Crystal & System & Method & Remark & Result \\
\hline
amorphous HfO2 with 6.7 OH per nm², then modified (OH replaced by Br: 3.3 per nm²) & recoil ejection of Hf from the surface, kick along the outward normal to the Hf atom, which has 5 Hf-O and 2 Hf-Br bonds to the surface and lies 3.55 Å below the highest atom, 1.19 nm² cell at 0 K, one trajectory after a recoil of 22.43 eV, the departing fragment being the kicked atoms with any ligands that hung on them, less any that have broken away & r2SCAN molecular dynamics & may be off, as the trajectory didn't conserve energy well; a learned potential made the glass & F_restore on the departing fragment, t = 11.8 fs 7.78 eV/Å; F_restore on the departing fragment, t = 22.3 fs 8.05 eV/Å; F_restore on the departing fragment, t = 35.8 fs 5.17 eV/Å; F_restore on the departing fragment, t = 49.3 fs 3.08 eV/Å; F_restore on the departing fragment, t = 64.64 fs 1.27 eV/Å; F_restore on the departing fragment, t = 80.17 fs 4.25 eV/Å \\
(110)-oriented tungsten with 21.2 × 10¹⁴ hydrogen atoms/cm² added to its bare surface & recoil ejection of W from the surface, kick along the outward normal to the W atom, which has 10 W-W and 4 W-H bonds to the surface and lies 1.21 Å below the highest atom, 0.85 nm² cell at 0 K, one trajectory after a recoil of 10.82 eV, the departing fragment being the kicked atoms with any ligands that hung on them, less any that have broken away & r2SCAN molecular dynamics & - & F_restore on the departing fragment, t = 216.29 fs 0.74 eV/Å; F_restore on the departing fragment, t = 308.64 fs -0.30 eV/Å; F_restore on the departing fragment, t = 387.36 fs -0.47 eV/Å; F_restore on the departing fragment, t = 468.47 fs -0.93 eV/Å \\